First-principles data

Within PBE0-D3(BJ)//ωB97X-D3(BJ), gaseous Ru(PhEt)⁺ (doublet, cation of: (ethylbenzene)ruthenium) is found to have a quartet-state electronic energy with respect to the doublet state of 0.41 eV.
The etch step (*Si)Si(OH)3 + H2O(g) + NH3(g) → *SiH + NH3(g) + Si(OH)4(g) (H2O breaking the last Si-Si back bond, with NH3 as the proton's relay; once the site has reacted with 2 H2O) on H/Si(111) at a coverage of one H on every top-layer Si atom (1.15 nm² supercell) was studied in HSE06-D3(BJ)//r²SCAN+rVV10 with a CCSD(T) cluster correction (remark: not checked against measurements), where its co-adsorption energy of the two reactant molecules (negative if bound) equals -0.93 eV.